Simulation summary

Within HSEsol, a neutral Mo vacancy defect (VMo) (site 3 of 4) in TaW₅Mo₃ intermetallic (space group P1̄, No. 2) (simulation box of 36 atoms) is found to have a mean density of states in a window of roughly ±0.4 eV centred on EF of 0.398 states/eV per atom.

Cu substituting for Fe (CuFe) in L12 Fe₃Pt (substituted fraction x = 1/24) was studied in r2SCAN (remark: doubtful: the cells may differ in a second way, such as a distortion that only some of them made, so their differences needn't come from the stated change), where its ΔE_sub equals -0.13 eV.

The (112̄0) surface of LaPdAuIn intermetallic (space group R3m, No. 160) (4.7-Å-thick slab) was studied in r²SCAN+SOC, where its vacuum work function equals 3.00 eV.

Within vdW-DF, the (112̄0) surface of LaYNi₄Sn₂ intermetallic (space group P6̄m2, No. 187) (10.9-Å-thick slab) is found to have a vacuum work function of 3.48 eV.

Within LDA, Te substituting for S (TeS) (site 2 of 2) in a sheet of I2 S2 Zr1 (substituted fraction x = 1/12) is found to have a conduction band minimum below the vacuum level of 4.87 eV.

Cd8SeTe7 (space group R3m) was studied in HSE06, where its calculated maximum gap around the Fermi energy equals 1.262 eV and its calculated energy gap between occupied and unoccupied states equals 1.262 eV.

Within r2SCAN, Si substituting for Ga (SiGa) in yttrium gallium nitride (Y₃GaN) (space group R3̄m, No. 166) (substituted fraction x = 1/7) is found to have a mean density of states in a window of roughly ±0.4 eV centred on EF of 0.391 states/eV per atom.

The (100) surface of LaAuGaAl₂ intermetallic (space group Imm2, No. 44) (6.5-Å-thick slab) was studied in r2SCAN, where its vacuum work function equals 3.89 eV.

Within optPBE-vdW, Zr₂Ni₂Ag intermetallic (space group P4/mbm, No. 127) is found to have a mean atomic volume of 16.9 Å^3/atom.

A neutral B interstitial in NbCrN (space group P4/nmm) (24-atom cell) was studied in HSE12, where its mean density of states in a window of roughly ±0.4 eV centred on EF equals 0.232 states/eV per atom.

Within rVV10, Zn substituting for Au (ZnAu) (6-fold site) in ordered AuBr₀.₅I₀.₅ (space group Cmme, No. 67) (substituted fraction x = 1/16) (remark: doubtful) is found to have a ΔE_sub of 0.09 eV.

Within PBEsol, ordered MnSi₁.₅Ge₀.₅ (space group Amm2, No. 38) is found to have a ΔH_mix relative to MnSi₂ (I4/mmm) and MnGe₂ (I4/mmm) of 28.93 meV per atom.

Within LDA, an atomically thin sheet of Cl2 Cr1 O2 Tl1 (space group Pmm2, No. 25) (number of layers: 1) (remark: doubtful) is found to have a conduction band minimum below the vacuum level of 5.88 eV.

Within HSE06, a neutral Al vacancy (site 1 of 4) in InAl2P3 (space group P3m1) (48-atom cell) (remark: doubtful: the moment doesn't fit the electron count, so bands are partly filled on this k-mesh) is found to have a calculated maximum gap around the Fermi energy of 0.874 eV, a calculated energy gap between occupied and unoccupied states of 0.000 eV, a total spin magnetic moment of the cell of 2 μ_B and a maximum atom-resolved spin moment of 0.285 μ_B.

scandium indium gallium nitride (Sc₂In₂GaN₅) (space group Immm, No. 71) was studied in PBEsol, where its shear modulus (VRH average) equals 116.4 GPa, its Young's modulus E in the Hill approximation equals 291.7 GPa, its Poisson's ratio (Voigt–Reuss–Hill average) equals 0.253, its longitudinal wave speed cL in a polycrystal equals 7.260 km s⁻¹ and its vt (polycrystal) equals 4.177 km s⁻¹.

A neutral Nb vacancy defect (VNb) (site 2 of 4) in tantalum niobium titanium carbide (TaNb₄TiC₃) (space group Cm, No. 8) (simulation box of 36 atoms) was studied in PBEsol, where its mean density of states in a window of roughly ±0.4 eV centred on EF equals 0.518 states/eV per atom.